First-principles data

LiCuBr2 (lithium copper bromide), sheet, +1% uniaxial strain in its plane, at right angles to a shortest lattice vector, other dimensions held | HSE06+D3(BJ) (remark: doubtful: the reference from which the result counts may be unsound) | ionization potential 6.8 eV
BaSrZrTiO6 in P42/mmc | rSCAN (remark: doubtful: it includes the strain energy of another functional's geometry) | energy relative to the F-43m order -2.195 meV/atom
trigonal InVCSn in P3m1, at 1 GPa | PBEsol | density of states within about 0.2 eV of the Fermi level 0.649 states/eV per atom | spin polarisation near the Fermi level 28.74 % | largest spin moment on one atom 0.367 μB
rhombohedral IrCu intermetallic in R-3m | PBE | volume 13 Å³ per atom